Relaxed structures from a DFT study of Sb on Si's site near the interface of SiO2 on Si0.75Ge0.25(001) strained to Si

They can include metastable forms and reference structures, such as a clean host or a free molecule. Learned potentials proposed many of the starting structures, and made any amorphous part.

A periodic cell (Ge20H6O69SbSi112, charge +1), relaxed in r2SCAN:
208
Lattice="10.8886 0 0 0 10.8886 0 0.5327 0.1803 30.2467" pbc="T T T"
O 2.815 8.209 0.146
O 8.329 2.72 0.242
Si 4.408 4.118 0.631
Si 1.657 7.112 0.585
Si 3.939 9.328 0.62
Si 1.286 1.292 0.702
Si 9.147 9.109 0.748
Si 7.256 1.572 0.754
Si 9.442 3.79 0.832
Si 7.452 7.389 0.755
Si 2.815 5.426 1.834
Si 5.582 8.217 1.938
Si 2.836 0.059 1.957
Si 5.691 2.781 2.048
Si 8.324 5.538 1.962
Si 0.102 8.215 1.964
Si 8.299 10.862 2.09
Si 0.05 2.621 2.171
Si 4.218 1.423 3.317
Si 1.501 4.09 3.309
Si 4.202 6.792 3.25
Si 1.477 9.577 3.329
Si 7.002 4.168 3.391
Si 9.701 6.823 3.37
Si 6.853 9.569 3.4
Si 9.614 1.296 3.514
Si 2.873 8.198 4.643
Si 2.879 2.784 4.699
Ge 5.535 5.468 4.733
Si 8.3 8.209 4.701
Ge 5.512 0.046 4.78
Si 8.315 2.78 4.774
Ge 0.142 5.432 4.753
Ge 0.134 10.844 4.829
Ge 1.521 1.424 6.141
Si 4.189 4.106 6.146
Ge 1.532 6.867 6.117
Ge 6.944 6.864 6.134
Si 4.157 9.529 6.13
Ge 6.93 1.437 6.167
Si 9.662 4.087 6.174
Si 9.617 9.505 6.175
Si 5.547 2.788 7.539
Si 11.019 2.758 7.549
Si 2.87 5.487 7.523
Si 8.301 5.46 7.516
Si 5.549 8.225 7.516
Si 11 8.183 7.525
Si 2.847 10.905 7.521
Si 8.306 10.919 7.526
Si 4.183 1.417 8.863
Si 9.638 1.407 8.907
Si 1.51 4.121 8.875
Si 6.944 4.114 8.895
Si 9.642 6.827 8.881
Si 4.205 6.866 8.898
Si 1.479 9.546 8.873
Si 6.938 9.565 8.869
Si 2.885 2.806 10.247
Si 8.288 8.197 10.229
Ge 5.556 10.944 10.229
Si 8.297 2.782 10.288
Ge 10.994 5.441 10.267
Ge 5.57 5.478 10.283
Si 2.849 8.235 10.263
Ge 10.998 10.896 10.279
Ge 1.525 1.447 11.634
Si 9.602 9.515 11.639
Si 4.204 9.603 11.63
Ge 6.886 1.449 11.696
Si 4.212 4.124 11.696
Si 9.637 4.112 11.705
Ge 1.502 6.833 11.668
Ge 6.956 6.865 11.711
Si 2.949 0.133 13.009
Si 11.006 2.75 13.035
Si 10.959 8.173 13.012
Si 5.514 8.254 13.019
Si 8.221 10.855 12.979
Si 2.886 5.477 13.08
Si 8.319 5.474 13.124
Si 5.542 2.838 13.151
Si 1.536 9.579 14.146
Si 9.567 1.338 14.264
Si 1.552 4.056 14.397
Si 4.198 6.93 14.436
Si 6.869 9.551 14.406
Si 4.196 1.487 14.548
Si 6.95 4.163 14.543
Si 9.639 6.869 14.503
Si 11.089 10.913 15.426
Si 2.85 8.438 15.67
Ge 5.633 0.106 15.846
Si 8.338 2.659 15.761
Ge 11.001 5.352 15.765
Si 8.207 8.223 15.812
Ge 5.656 5.708 15.899
Si 2.969 2.971 15.97
O 1.11 1.172 16.144
O 10.626 10.05 16.725
O 1.83 7.845 16.862
Si 10.018 3.63 17.035
Si 4.071 9.766 17.089
Si 7.281 1.147 17.183
Si 4.083 4.589 17.163
Si 1.518 6.355 17.354
Si 9.225 9.573 17.351
Si 0.794 2.058 17.481
O 2.291 2.7 17.522
Ge 6.874 7.146 17.472
O 8.303 10.871 17.739
O 2.877 5.579 17.775
H 3.152 10.682 17.823
O 4.875 3.946 18.43
H 9.612 4.147 18.368
O 6.684 1.973 18.457
Si 5.329 8.571 18.631
O 0.339 1.17 18.749
O 9.584 8.707 18.687
Si 6.175 3.333 19.154
O 7.389 4.425 19.188
Sb 10.445 7.036 19.261
Si 7.87 5.951 19.427
O 5.944 9.815 19.512
O 4.688 7.524 19.728
Si 10.928 1.127 20.341
O 9.336 1.056 20.695
O 5.76 3.026 20.66
O 11.162 7.928 20.829
O 0.642 2.502 20.924
O 0.707 10.643 20.91
O 7.781 6.273 21.019
Si 5.646 10.334 21.029
O 4.631 0.694 21.11
O 3.201 2.861 21.33
Si 4.531 7.596 21.353
Si 4.664 2.251 21.554
O 1.553 4.9 21.625
Si 10.962 9.329 21.639
O 7.051 10.807 21.634
O 3.012 7.187 21.697
Si 1.722 3.273 21.841
O 4.944 9.096 21.815
Si 8.62 0.154 21.856
O 9.374 9.606 21.857
O 5.494 6.549 22.107
Si 6.982 6.041 22.444
Si 2.3 6.011 22.556
O 6.985 4.478 22.862
O 5.191 2.458 23.066
O 0.801 9.155 23.068
O 8.792 0.898 23.272
O 3.452 5.19 23.342
O 1.411 2.813 23.35
O 7.606 6.926 23.638
O 1.318 6.647 23.657
Si 6.209 3.443 23.86
H 1.872 3.215 24.095
Si 0.628 8.008 24.199
O 9.962 7.685 24.395
Si 8.135 1.162 24.723
O 7.243 2.515 24.672
O 5.35 4.342 24.895
Si 3.922 5.093 24.881
Si 8.549 7.181 24.94
O 7.223 10.761 25.135
O 4.06 6.566 25.519
O 2.753 4.194 25.556
O 1.262 8.5 25.581
O 9.359 1.409 25.744
O 8.712 5.775 25.739
O 7.964 8.334 25.921
O 5.447 8.82 25.935
H 2.747 10.518 25.973
Si 6.895 9.536 26.154
O 0.763 2.699 26.402
Si 4.545 7.651 26.628
Si 2.103 9.385 26.648
Si 10.165 2.225 26.878
Si 2.042 3.566 26.867
O 9.343 3.587 27.217
Si 8.968 5.168 27.222
O 3.245 8.384 27.258
O 3.122 2.61 27.587
O 5.29 4.153 27.649
O 6.934 10.18 27.645
O 5.403 6.828 27.737
O 1.65 4.792 27.832
O 1.105 9.955 27.788
O 10.19 6.018 27.897
O 5.386 1.451 27.962
O 10.359 1.187 28.111
O 7.607 5.36 28.066
Si 4.577 2.819 28.254
Si 6.022 5.447 28.324
Si 6.165 0.237 28.713
Si 0.583 5.547 28.78
Si 11.034 10.767 28.805
O 9.921 9.751 29.415
O 1.369 6.764 29.499
O 5.109 10.204 29.526
H 7.702 7.337 29.566
O 7.231 0.941 29.697
O 4.43 3.117 29.842
O 10.914 4.481 29.849
O 5.757 5.38 29.929
H 2.33 2.425 29.96
O 0.972 0.345 30.11

A periodic cell (Ge20H6O69SbSi112, net moment 1 μB), relaxed in r2SCAN:
208
Lattice="10.8886 0 0 0 10.8886 0 0.5327 0.1803 30.2467" pbc="T T T"
O 2.831 8.202 0.14
O 8.342 2.709 0.242
Si 4.425 4.107 0.622
Si 1.676 7.104 0.582
Si 3.956 9.322 0.612
Si 1.284 1.297 0.707
Si 7.27 1.557 0.749
Si 9.155 9.093 0.741
Si 9.447 3.784 0.839
Si 7.462 7.375 0.751
Si 2.834 5.418 1.827
Si 2.841 0.048 1.944
Si 5.595 8.209 1.931
Si 5.699 2.762 2.038
Si 8.327 5.527 1.964
Si 0.112 8.201 1.954
Si 8.312 10.848 2.084
Si 0.064 2.628 2.178
Si 4.219 6.781 3.244
Si 4.225 1.407 3.307
Si 1.519 4.088 3.309
Si 1.487 9.561 3.321
Si 7.008 4.15 3.386
Si 9.712 6.81 3.364
Si 6.866 9.558 3.394
Si 9.63 1.283 3.507
Si 2.885 8.181 4.633
Si 2.89 2.769 4.692
Ge 0.154 5.423 4.75
Ge 5.546 5.452 4.729
Si 8.311 8.196 4.695
Ge 5.52 0.029 4.77
Si 8.325 2.762 4.766
Ge 0.146 10.828 4.823
Ge 1.532 1.409 6.134
Si 4.2 4.087 6.139
Ge 6.957 6.848 6.127
Ge 1.549 6.85 6.112
Si 4.167 9.51 6.122
Ge 6.939 1.418 6.157
Si 9.674 4.071 6.164
Si 9.629 9.487 6.17
Si 0.139 2.742 7.542
Si 5.555 2.765 7.531
Si 8.314 5.442 7.507
Si 2.881 5.461 7.519
Si 5.558 8.205 7.507
Si 11.017 8.164 7.515
Si 2.857 10.885 7.512
Si 8.313 10.899 7.519
Si 4.193 1.391 8.856
Si 9.645 1.389 8.896
Si 1.523 4.093 8.876
Si 6.953 4.094 8.877
Si 4.216 6.843 8.887
Si 9.665 6.803 8.868
Si 1.488 9.53 8.867
Si 6.944 9.544 8.863
Si 2.886 2.76 10.249
Si 2.861 8.213 10.25
Si 8.312 8.177 10.207
Ge 5.561 10.923 10.229
Si 8.303 2.765 10.274
Ge 5.579 5.448 10.268
Ge 11.012 5.42 10.266
Ge 11.001 10.879 10.269
Si 9.603 9.506 11.631
Si 4.214 9.571 11.628
Ge 1.521 1.404 11.652
Ge 6.895 1.435 11.686
Si 4.219 4.087 11.677
Si 9.652 4.079 11.694
Ge 1.515 6.824 11.662
Ge 6.995 6.827 11.671
Si 11 2.717 13.048
Si 2.898 5.443 13.048
Si 5.572 8.217 12.966
Si 10.956 8.162 13.001
Si 8.221 10.847 12.978
Si 2.927 10.95 13.029
Si 5.547 2.811 13.145
Si 8.348 5.453 13.102
Si 1.527 9.505 14.213
Si 9.562 1.302 14.299
Si 4.283 6.87 14.346
Si 1.514 4.079 14.377
Si 6.885 9.515 14.391
Si 4.176 1.45 14.521
Si 6.988 4.139 14.513
Si 9.659 6.85 14.491
Si 11.082 10.87 15.487
Si 2.833 8.187 15.62
Si 8.343 2.668 15.792
Ge 11.085 5.455 15.806
Si 8.252 8.224 15.805
Ge 5.557 10.898 15.815
Si 2.958 2.983 15.897
Ge 5.735 5.698 15.853
O 1.05 1.189 16.162
O 10.651 10.019 16.808
Si 10.023 3.731 17.05
Si 4.116 4.59 17.05
Si 3.957 9.622 17.042
Si 7.198 1.104 17.143
Si 1.812 6.672 17.069
Si 9.215 9.582 17.402
Si 0.786 2.128 17.474
O 2.296 2.74 17.455
Ge 6.919 7.131 17.473
O 2.996 5.665 17.605
H 3.018 10.566 17.711
O 8.284 10.896 17.686
O 4.788 3.846 18.335
O 1.159 7.46 18.331
O 6.498 1.792 18.448
H 9.568 4.241 18.365
Si 5.312 8.579 18.593
O 0.388 1.257 18.782
O 9.482 8.839 18.818
Si 6.041 3.19 19.095
O 7.321 4.197 19.097
Si 7.116 5.769 19.502
Sb 10.482 7.277 19.484
O 5.888 9.869 19.453
O 4.663 7.599 19.747
Si 10.93 1.345 20.36
O 5.612 3.004 20.625
O 9.335 1.224 20.674
O 0.562 2.788 20.852
O 0.461 8.303 20.881
O 7.859 6.056 20.969
Si 5.666 10.384 20.978
O 0.762 10.989 21.124
O 4.574 0.676 21.155
Si 4.627 7.652 21.369
O 3.105 2.843 21.455
O 7.076 10.929 21.508
Si 4.58 2.236 21.589
O 1.63 5.076 21.583
Si 8.619 0.313 21.82
Si 1.653 3.45 21.834
O 3.111 7.338 21.799
O 5.122 9.12 21.841
Si 11.052 9.616 21.762
O 9.44 9.808 21.919
O 5.579 6.557 22.082
Si 7.053 5.983 22.41
Si 2.346 6.151 22.568
O 6.974 4.443 22.907
O 5.166 2.455 23.084
O 8.695 1.068 23.243
O 0.821 9.373 23.224
O 1.195 3.07 23.332
O 3.446 5.27 23.366
O 1.336 6.791 23.641
O 7.712 6.888 23.575
Si 6.165 3.439 23.897
H 1.712 3.371 24.087
Si 0.65 8.126 24.24
O 9.988 7.775 24.416
Si 8.092 1.201 24.729
O 7.154 2.521 24.781
O 5.307 4.358 24.916
Si 3.894 5.126 24.901
Si 8.589 7.19 24.908
O 7.236 10.751 25.107
O 2.713 4.218 25.548
O 4.031 6.58 25.578
O 9.34 1.42 25.735
O 8.774 5.791 25.717
O 1.272 8.517 25.664
O 7.937 8.31 25.888
O 5.438 8.83 25.944
H 2.776 10.535 26.01
Si 6.897 9.533 26.131
O 0.769 2.671 26.404
Si 4.55 7.667 26.664
Si 2.131 9.413 26.701
Si 10.159 2.222 26.868
Si 2.042 3.553 26.859
O 9.362 3.598 27.207
Si 8.995 5.181 27.203
O 3.271 8.415 27.319
O 3.149 2.606 27.55
O 5.313 4.154 27.647
O 6.952 10.183 27.623
O 5.418 6.838 27.761
O 1.148 10.002 27.843
O 1.654 4.758 27.852
O 10.211 6.022 27.898
O 5.402 1.45 27.96
O 7.625 5.375 28.031
O 10.336 1.184 28.105
Si 4.593 2.819 28.24
Si 6.045 5.449 28.321
Si 6.185 0.231 28.701
Si 0.595 5.539 28.785
Si 11.018 10.782 28.825
O 9.918 9.736 29.404
O 1.394 6.754 29.492
O 5.132 10.192 29.515
H 7.719 7.322 29.561
O 7.253 0.931 29.685
O 4.426 3.12 29.825
H 2.329 2.398 29.934
O 10.915 4.485 29.858
O 5.796 5.359 29.927
O 0.902 0.373 30.155

A periodic cell (Ge20H6O69SbSi112, charge -1), relaxed in r2SCAN:
208
Lattice="10.8886 0 0 0 10.8886 0 0.5327 0.1803 30.2467" pbc="T T T"
O 2.84 8.186 0.143
O 8.344 2.693 0.242
Si 4.453 4.108 0.604
Si 1.687 7.084 0.586
Si 3.962 9.312 0.608
Si 1.292 1.29 0.709
Si 7.473 7.366 0.75
Si 9.16 9.099 0.734
Si 7.268 1.544 0.751
Si 9.455 3.768 0.831
Si 2.851 5.4 1.828
Si 0.113 8.183 1.95
Si 5.599 8.192 1.933
Si 2.836 0.024 1.951
Si 5.697 2.747 2.039
Si 8.332 5.509 1.964
Si 8.306 10.833 2.094
Si 0.059 2.604 2.183
Si 4.223 1.385 3.314
Si 1.525 4.062 3.31
Si 4.223 6.761 3.254
Si 1.485 9.533 3.332
Si 7.01 4.128 3.393
Si 9.714 6.79 3.369
Si 6.866 9.534 3.407
Si 9.627 1.262 3.519
Si 2.884 2.738 4.706
Ge 5.542 5.422 4.742
Si 2.878 8.149 4.651
Si 8.306 8.164 4.711
Si 8.316 2.732 4.783
Ge 0.152 5.392 4.757
Ge 0.137 10.795 4.837
Ge 5.512 10.889 4.786
Ge 1.542 6.813 6.134
Ge 6.95 6.813 6.148
Si 4.159 9.475 6.142
Ge 1.527 1.372 6.153
Ge 6.933 1.383 6.181
Si 9.669 4.036 6.181
Si 4.194 4.053 6.158
Si 9.621 9.451 6.191
Si 2.868 5.417 7.547
Si 8.301 5.398 7.53
Si 11.003 8.121 7.543
Si 5.542 8.163 7.534
Si 2.845 10.843 7.539
Si 8.299 10.854 7.549
Si 5.543 2.726 7.557
Si 11.015 2.696 7.564
Si 4.183 1.346 8.886
Si 9.636 1.339 8.929
Si 1.508 4.042 8.906
Si 6.94 4.05 8.912
Si 4.199 6.797 8.922
Si 9.646 6.754 8.896
Si 1.474 9.485 8.899
Si 6.927 9.496 8.898
Si 8.284 8.114 10.245
Si 2.868 2.704 10.284
Si 8.288 2.711 10.308
Ge 5.559 5.399 10.311
Ge 10.985 5.361 10.295
Si 2.839 8.164 10.29
Ge 10.982 10.819 10.315
Ge 5.543 10.874 10.27
Ge 1.51 1.344 11.698
Ge 6.892 1.374 11.729
Si 4.197 4.029 11.717
Si 9.629 4.021 11.739
Ge 1.48 6.766 11.693
Ge 6.967 6.774 11.732
Si 9.578 9.43 11.672
Si 4.193 9.522 11.673
Si 5.547 8.181 13.029
Si 8.207 10.769 13.027
Si 10.986 2.658 13.088
Si 2.859 5.386 13.078
Si 10.903 8.066 13.056
Si 2.899 10.88 13.093
Si 5.534 2.746 13.182
Si 8.318 5.384 13.161
Si 9.567 1.218 14.333
Si 1.484 9.405 14.251
Si 1.475 4.036 14.424
Si 4.223 6.827 14.374
Si 6.877 9.46 14.476
Si 4.181 1.385 14.57
Si 6.958 4.063 14.576
Si 9.604 6.767 14.585
Si 11.073 10.775 15.55
Si 2.749 8.089 15.692
Si 8.322 2.536 15.815
Si 2.973 2.954 15.899
Ge 11.018 5.352 15.903
Ge 5.685 5.677 15.86
Si 8.22 8.162 15.919
Ge 5.531 10.831 15.917
O 1.152 1.022 16.198
O 10.628 9.985 16.898
Si 10.025 3.534 17.064
Si 4.079 4.583 17.078
Si 3.845 9.577 17.085
Si 1.697 6.597 17.188
Si 7.218 1.008 17.255
O 2.331 2.673 17.448
Si 0.843 2.013 17.466
Ge 6.771 7.13 17.502
Si 9.253 9.444 17.585
O 2.939 5.616 17.663
H 2.909 10.546 17.711
O 8.277 10.779 17.836
O 4.809 3.848 18.334
H 9.594 3.766 18.448
O 1.034 7.36 18.425
O 6.57 1.847 18.499
Si 5.243 8.594 18.615
O 9.413 6.071 18.737
O 0.482 1.267 18.865
O 7.362 4.311 18.96
Si 6.126 3.296 19.072
Si 7.914 5.829 19.192
O 5.844 9.937 19.38
Sb 10.404 7.804 19.622
O 4.762 7.612 19.845
Si 11.008 1.694 20.389
O 0.919 9.181 20.426
O 0.641 3.202 20.61
O 5.727 3.157 20.621
O 9.405 1.57 20.691
O 7.752 6.135 20.823
Si 5.759 10.517 20.893
O 4.674 0.815 21.102
O 7.215 0.168 21.291
O 3.172 2.997 21.347
O 1.857 5.35 21.406
O 0.862 0.716 21.452
Si 4.643 2.381 21.522
Si 4.747 7.801 21.454
Si 1.757 3.735 21.647
Si 8.722 0.5 21.716
Si 0.422 10.043 21.652
O 9.648 10.063 21.716
O 5.304 9.274 21.837
O 3.232 7.613 21.961
O 5.638 6.686 22.205
Si 7.121 6.053 22.311
Si 2.415 6.358 22.536
O 7.036 4.525 22.868
O 5.164 2.588 23.046
O 1.197 3.395 23.128
O 0.901 9.541 23.126
O 8.664 1.107 23.215
O 3.423 5.413 23.386
O 7.914 6.923 23.439
O 1.268 6.928 23.51
Si 6.193 3.548 23.849
H 1.756 3.54 23.897
Si 0.692 8.306 24.133
O 10.035 8.026 24.453
Si 8.063 1.257 24.692
O 7.149 2.595 24.744
Si 8.666 7.29 24.824
O 5.345 4.479 24.873
Si 3.904 5.195 24.893
O 7.19 10.821 25.098
O 2.758 4.222 25.521
O 1.423 8.653 25.526
O 3.992 6.617 25.638
O 9.313 1.462 25.707
O 8.889 5.907 25.669
O 7.885 8.346 25.792
O 5.404 8.875 25.962
Si 6.873 9.573 26.094
H 2.853 10.663 26.13
O 0.78 2.671 26.349
Si 4.528 7.713 26.698
Si 2.161 9.495 26.684
Si 10.158 2.261 26.82
Si 2.049 3.562 26.81
O 9.395 3.665 27.142
Si 9.021 5.251 27.143
O 3.255 8.473 27.354
O 3.142 2.625 27.542
O 5.31 4.172 27.622
O 6.956 10.196 27.604
O 1.621 4.761 27.799
O 5.397 6.873 27.793
O 1.077 10.011 27.774
O 7.615 5.423 27.922
O 10.203 6.059 27.932
O 5.399 1.457 27.953
O 10.321 1.23 28.073
Si 4.594 2.834 28.218
Si 6.05 5.469 28.288
Si 6.183 0.233 28.688
Si 0.595 5.529 28.776
Si 11 10.818 28.785
O 9.907 9.784 29.407
O 1.418 6.72 29.496
O 5.137 10.19 29.511
H 7.728 7.308 29.561
O 7.248 0.928 29.681
O 4.443 3.132 29.806
O 10.925 4.46 29.845
O 5.847 5.34 29.904
H 2.377 2.425 29.991
O 0.937 0.401 30.088

A periodic cell (Ge20H6O69SbSi112, charge +1), relaxed in HSE06:
208
Lattice="10.8886 0 0 0 10.8886 0 0.5327 0.1803 30.2467" pbc="T T T"
O 2.852 8.197 0.171
O 8.355 2.712 0.267
Si 4.445 4.118 0.626
Si 1.699 7.098 0.603
Si 3.972 9.318 0.637
Si 1.305 1.289 0.722
Si 7.284 1.56 0.762
Si 7.484 7.379 0.775
Si 9.176 9.1 0.758
Si 9.465 3.781 0.855
Si 2.86 5.421 1.846
Si 5.613 8.207 1.95
Si 2.849 0.038 1.965
Si 5.709 2.764 2.044
Si 8.344 5.526 1.979
Si 0.128 8.198 1.966
Si 8.324 10.851 2.096
Si 0.081 2.621 2.188
Si 4.233 1.409 3.313
Si 1.535 4.086 3.314
Si 4.234 6.784 3.259
Si 1.498 9.555 3.335
Si 7.019 4.15 3.39
Si 9.724 6.813 3.373
Si 6.88 9.559 3.404
Si 9.641 1.285 3.516
Si 2.897 8.181 4.643
Si 2.901 2.77 4.698
Ge 5.558 5.45 4.736
Si 8.323 8.197 4.7
Ge 5.528 0.031 4.775
Si 8.335 2.764 4.769
Ge 0.167 5.421 4.752
Ge 0.153 10.826 4.829
Ge 1.539 1.411 6.137
Si 4.208 4.088 6.143
Ge 6.967 6.849 6.13
Ge 1.558 6.85 6.115
Si 4.174 9.511 6.126
Ge 6.946 1.421 6.159
Si 9.681 4.073 6.165
Si 9.634 9.488 6.175
Si 0.143 2.744 7.541
Si 5.56 2.767 7.531
Si 8.321 5.441 7.508
Si 2.888 5.462 7.519
Si 0.134 8.165 7.514
Si 5.564 8.206 7.507
Si 2.862 10.885 7.513
Si 8.318 10.901 7.517
Si 4.196 1.394 8.851
Si 9.645 1.394 8.891
Si 1.528 4.096 8.869
Si 6.956 4.095 8.875
Si 4.217 6.846 8.884
Si 9.669 6.807 8.862
Si 1.49 9.531 8.864
Si 6.949 9.546 8.856
Si 2.888 2.762 10.237
Si 2.863 8.217 10.244
Si 8.316 8.181 10.196
Ge 5.562 10.921 10.22
Si 8.301 2.764 10.268
Ge 5.576 5.449 10.263
Ge 11.016 5.424 10.256
Ge 11 10.882 10.261
Ge 1.522 1.409 11.639
Si 9.6 9.509 11.623
Si 4.209 9.578 11.62
Ge 6.891 1.43 11.681
Si 4.214 4.084 11.669
Si 9.65 4.085 11.675
Ge 1.517 6.83 11.656
Ge 6.992 6.838 11.655
Si 10.994 2.723 13.023
Si 2.892 5.438 13.038
Si 5.568 8.225 12.954
Si 10.961 8.179 12.989
Si 8.22 10.843 12.976
Si 2.924 10.957 13.019
Si 5.531 2.797 13.134
Si 8.342 5.46 13.075
Si 1.526 9.525 14.212
Si 9.57 1.306 14.275
Si 4.274 6.878 14.323
Si 1.494 4.081 14.358
Si 6.852 9.537 14.391
Si 4.155 1.45 14.524
Si 6.993 4.123 14.466
Si 9.656 6.857 14.453
Si 11.084 10.898 15.482
Si 2.83 8.192 15.602
Si 8.339 2.665 15.751
Ge 11.065 5.467 15.777
Ge 5.711 5.644 15.808
Si 8.274 8.256 15.766
Ge 5.531 10.909 15.847
Si 2.913 2.979 15.881
O 1.039 1.218 16.171
O 10.628 10.059 16.802
Si 9.994 3.749 17.013
Si 4.064 4.589 17.028
Si 1.792 6.682 17.029
Si 7.189 1.145 17.138
Si 3.952 9.582 17.068
Ge 6.856 7.189 17.341
Si 9.194 9.621 17.383
Si 0.761 2.16 17.478
O 2.264 2.777 17.452
O 2.978 5.692 17.576
O 8.249 10.914 17.689
H 3.023 10.493 17.792
O 4.719 3.873 18.334
H 9.499 4.284 18.316
O 1.149 7.479 18.296
O 6.545 1.915 18.428
Si 5.331 8.563 18.633
O 0.347 1.306 18.785
O 9.446 8.828 18.775
Si 5.969 3.25 19.1
O 7.158 4.372 19.128
Si 7.559 5.883 19.371
Sb 10.511 7.343 19.465
O 5.834 9.884 19.462
O 4.941 7.458 19.794
Si 10.906 1.388 20.366
O 5.561 3.022 20.617
O 9.315 1.258 20.69
O 0.481 8.368 20.836
O 0.541 2.827 20.855
O 7.779 6.163 20.944
Si 5.648 10.393 20.998
O 0.754 0.146 21.108
O 4.567 0.687 21.182
Si 4.686 7.62 21.401
O 3.078 2.836 21.495
O 7.074 10.914 21.494
Si 4.558 2.248 21.61
O 1.622 5.085 21.585
O 3.149 7.288 21.7
Si 11.056 9.663 21.746
Si 8.609 0.323 21.823
O 5.097 9.119 21.833
Si 1.631 3.465 21.855
O 9.442 9.824 21.882
O 5.603 6.575 22.209
Si 7.079 5.995 22.454
Si 2.359 6.164 22.547
O 7.021 4.443 22.883
O 5.184 2.48 23.078
O 8.68 1.052 23.25
O 0.823 9.421 23.197
O 1.15 3.097 23.342
O 3.434 5.293 23.373
O 1.36 6.864 23.58
O 7.826 6.878 23.564
Si 6.189 3.456 23.89
H 1.669 3.366 24.105
Si 0.694 8.183 24.23
O 10.045 7.822 24.465
Si 8.1 1.21 24.743
O 7.168 2.535 24.769
O 5.332 4.397 24.879
Si 3.903 5.139 24.903
Si 8.649 7.213 24.933
O 7.24 10.771 25.135
O 2.741 4.214 25.551
O 4.039 6.586 25.584
O 1.374 8.583 25.613
O 9.357 1.444 25.723
O 8.828 5.819 25.739
O 7.955 8.332 25.873
O 5.46 8.822 25.947
Si 6.907 9.541 26.148
H 2.845 10.592 26.091
O 0.796 2.671 26.4
Si 4.569 7.666 26.672
Si 2.181 9.445 26.719
Si 10.185 2.228 26.864
Si 2.063 3.556 26.864
O 9.396 3.608 27.203
Si 9.027 5.188 27.221
O 3.3 8.422 27.329
O 3.169 2.618 27.56
O 5.346 4.144 27.647
O 6.949 10.18 27.64
O 1.658 4.758 27.847
O 5.436 6.825 27.756
O 1.148 9.985 27.836
O 10.231 6.023 27.933
O 5.408 1.447 27.986
O 7.646 5.377 28.026
O 10.355 1.174 28.085
Si 4.612 2.824 28.252
Si 6.068 5.442 28.322
Si 6.194 0.232 28.725
Si 0.619 5.53 28.807
Si 11.036 10.782 28.822
O 9.94 9.747 29.424
O 1.428 6.731 29.518
O 5.152 10.197 29.55
H 7.738 7.32 29.588
O 7.266 0.935 29.698
O 4.437 3.142 29.83
O 10.939 4.477 29.877
O 5.818 5.359 29.926
H 2.388 2.396 29.978
O 0.934 0.389 30.135
